Calculated properties

According to HISS, missing O atom with N added, near the boundary of amorphous ZrO2 on amorphous Al2O3 (0.1 Å from interface 1 on the amorphous Al2O3 side) (remark: one site in one model; the defect moves or rebonds away from this site; not checked against measurements) has an energy gain on capture of a free N atom (positive if bound) without change of the charge state +1 of 3.72 eV.
According to r2SCAN meta-GGA, wurtzite AlN with Zn on 8.33% of the cation sites and Sn on 8.33% of the cation sites (stress-free, one quasi-random Al40Zn4Sn4N48 cell, uniform polarization reversal through the layered hexagonal structure) (remark: not checked against measurements) has a barrier height for polarization switching of 269.2 meV per formula unit, a ΔE(reversed − initial), same dopant site occupancy of 2.6 meV per formula unit and a c-axis spontaneous polarization, half the polarization change on switching of 131.1 μC/cm².
According to r2SCAN meta-GGA, an O atom (bonded to 2 In and 1 Ga; 3.00 Å from the defect) at an O vacancy (charge +2; the missing O was bonded to 4 In; nearest metals In at 2.3 Å, In at 2.5 Å, In at 2.6 Å, In at 2.9 Å and In at 3.2 Å) in amorphous In-Ga-Zn oxide (In:Ga:Zn = 3:2:1) (remark: such values missed their lab check; a learned potential made the glass) has a ¹⁷O NMR quadrupolar coupling parameter C_Q of 4.34 MHz and an electric field gradient asymmetry parameter of 0.45.
According to DFT (PBEsol), the band of the symmetric Si-C stretch of CH3 bonded to Si (one mode per cell) at the reacting site after the step O-H* + SiMe3(NMe2) → O-SiMe3* + HNMe2 on low-cristobalite SiO2(101) (single-silanol coverage: 4.9 nm⁻²) (slab model with a cell area of 1.6 nm²) (remark: such values missed their lab check in r2SCAN+rVV10; the product may have lower forms; less sure, as it couples to atoms that were held) has a ν̃_harm of 586 cm⁻¹.
According to r2SCAN meta-GGA, an In atom (neighbours O at 2.10, 2.19, 2.20, 2.21 and 2.37 Å; nearest metal Zn at 3.02 Å; 2.1 Å from the defect) at an O vacancy holding one H (charge 0; as H on metal; the missing O was bonded to 1 In and 3 Zn; nearest metals Zn at 1.6 Å, In at 2.1 Å, Zn at 2.1 Å, Zn at 2.1 Å and Zn at 3.1 Å) in a-In-Zn-O (cation ratio In:Zn = 1:3) (remark: not checked against measurements; a learned potential made the glass; it may ionize in a larger cell; this method's Ga and In couplings were 30 to 70% too small in two measured radicals; the isotropic part lacks core polarization; this form is never the stable one in HSE06) has an A_iso(¹¹⁵In) of 898 MHz, a ¹¹⁵In hyperfine coupling tensor principal component (smallest in magnitude) of 871 MHz, a ¹¹⁵In HFCC (intermediate-magnitude principal component) of 874 MHz and a largest-magnitude principal value of the ¹¹⁵In hyperfine tensor of 951 MHz.
At the ωB97M-V/C-PCM//B3LYP-D4 level, hydrolytic cleavage of the indium–arsenic bond of the InAs model compound In(OH)2(H2O)-AsH2 by H2O in an aqueous medium (microsolvated with 1 extra H2O, in neat H2O, hydrolysis mechanism) (remark: this method missed its lab check; the change with temperature is unreliable; the metal has fewer neighbors than in many solids, so may react far more easily than its film; the metal may hold too few waters; ωB97M-V's barriers on metals are below measured ones) shows a decadic logarithm of the Eyring–Polanyi rate per bond in s⁻¹ at 80 °C in neat water of -5.0 and a decadic logarithm of the Eyring–Polanyi rate per bond in s⁻¹ at 160 °C in neat water of -2.8.
According to r2SCAN meta-GGA, vacancy-assisted Mg migration in Al3Ru2 (space group I4/mmm) (substitutional on the Ru site, paired with a Ru vacancy, chemical potentials limited by the elemental phases or spontaneous vacancy formation, competing compounds neglected) (remark: this method missed its lab check; an upper bound; diffusion in real samples may be far faster) has an activation energy for diffusion including vacancy formation in the ruthenium-rich limit of 5.48 eV and an activation energy for diffusion including vacancy formation in the aluminum-rich limit of 3.56 eV.
According to DFT (PBEsol), rutile TiO2 with 2 Ti replaced by Sc and 1 by W in a supercell of 16 formula units (lowest-energy configuration found, relaxed to zero stress, space group Cm, parent rutile axes with a ≤ b) (remark: not checked against measurements; the rutile cell can't hold a distortion that may lower it) has a unit cell parameter a of 4.626 Å, a unit-cell dimension b of 4.626 Å, a c-axis lattice constant of 2.975 Å, a unit-cell volume per formula unit (V/Z) of 31.83 Å3 and a max(abs(α − 90°), abs(β − 90°), abs(γ − 90°)) of 0.3 degrees.
At the HSE06//r2SCAN+rVV10 level, the removal of one surface atom as SiI2(g) on Si(110), with one H on each top Si atom, after replacing 4.8 H per nm² by I (1.25 nm² cell) (remark: not checked against measurements; an upper bound) shows an energy required for removal at the least strongly held site found, any ligands being taken from the surface of 3.89 eV.
At the HSE06 hybrid DFT level, the (V_{Ge} + H_{i}) complex in diamond-cubic Ge (space group Fd-3m) (at the measured lattice, charge 0, spin 1/2, about Cs symmetry, nucleus: Ge with 3 Ge at 2.46 to 2.55 Å and 1 H at 2.72 Å, 3.57 Å from the atom with the most spin, mean of 2 alike) (remark: probably depends on the cell's size; sensitive to the k-mesh; the isotropic part lacks core polarization) shows a smallest-magnitude principal value of the ⁷³Ge hyperfine tensor of -30.5 MHz, a ⁷³Ge principal hyperfine coupling constant of intermediate magnitude of -31.4 MHz and a germanium-73 hyperfine interaction along the principal axis of strongest coupling of -36.9 MHz.
According to r2SCAN meta-GGA, one oxygen atom introduced into the amorphous Ta50C25N25 structure (single cell, lowest-energy site, Ta neighbors at 1.99, 2.01 and 2.21 Å) (remark: a most stable site has a host atom moved to another place, and a lower one may have been missed; a learned potential made the glass) has a lowest of the three O vibrational frequencies with host atoms fixed of 375 cm⁻¹, a partial-Hessian vibrational frequency (only the O atom displaced, middle of three modes) of 452 cm⁻¹ and an O vibrational frequency (frozen host, highest of three modes) of 596 cm⁻¹.
According to ωB97M-V/SMD//B3LYP-D4, the first transition state in the aqueous cleavage of the Si-H bond of SiH-H on an edge of a ten-atom cage cut from silicon and capped with H, as on a (100) face (a cluster model of silicon) by NH2O⁻ (3 further explicit waters, etchant at 1 mol/L, associative path; at this point: Si-O forms) has a WBI of the Si–H bond to the leaving group of 0.93, an intrinsic atomic orbital partial charge on the central silicon atom of 0.30 e, a leaving-hydrogen IAO charge of -0.12 e and a Si-O WBO (bond being formed) of 0.14.
At the HSE06 hybrid DFT level, Sn on Zn's site in zinc-blende ZnSe (space group F-43m) (net spin 0 μB at charge +2 and 1 μB at charge +1) (remark: such values missed their lab check) shows a Franck–Condon shift dFC in charge state +2, from the geometry of charge state +1 of 0.51 eV, a Huang–Rhys factor S for relaxation in charge state +2 from the geometry of charge state +1 of 23, an effective phonon energy ħΩ in charge state +2, along the +2/+1 configuration coordinate of 22 meV, a Franck–Condon shift dFC in charge state +1, from the geometry of charge state +2 of 0.53 eV, a Huang–Rhys factor S for relaxation in charge state +1 from the geometry of charge state +2 of 25 and an effective phonon energy ħΩ in charge state +1, along the +2/+1 configuration coordinate of 20 meV.
At the LAK on r2SCAN geometries level, an In atom (bonded to 6 O; 3.49 Å from the defect) at interstitial H (charge -1; as H on metal; nearest metals In at 1.8 Å, Zn at 2.7 Å, In at 2.9 Å, In at 3.3 Å and Ga at 3.3 Å) in amorphous In-Ga-Zn oxide (In:Ga:Zn = 10:1:1) (remark: such values missed their lab check, which had only other elements; a learned potential made the glass; the structure isn't a minimum in HSE06; usually not the lowest form at this charge) shows a nuclear quadrupole interaction constant C_Q(¹¹⁵In) of -393 MHz.
At the DFT (PBEsol) level, Ga at the coincidence interface of Cu(111) with Ti-terminated TiN(111) (one solute atom per 0.66 nm², matched at 4:3 surface cells, rotated by 30°, TiN strained by -2.4% and -2.4%) (remark: the same calculation in r2SCAN missed its lab check; an idealized interface, with no sites tried inside the TiN; the conductor would break within itself first) shows a free-surface minus interface segregation energy per solute atom (Rice-Wang, negative = embrittling), with the solute on the TiN fracture surface of 0.30 eV.
According to RPBE//rev-vdW-DF2, the surface step AlH(CH3)2* + CuI* → AlH(CH3)2I* + Cu* on the Al/Cu-terminated (001) surface of η2-CuAl, indexed with b < c < a has an activation energy Ea (reference: reactants adsorbed separately) of 1.04 eV.